## hexagonal close-packed lanthanum, ε_biax = -0.8% in the (0001) plane
revPBE+D3(BJ) results
density of states within about 0.2 eV of the Fermi energy: 1.760 states/eV per atom
avg. Fermi velocity vF: 3.944 10⁵ m/s
E(ε) − E(0): 0.640 meV per atom
avg. in-plane stress (+ = tension): -0.447 GPa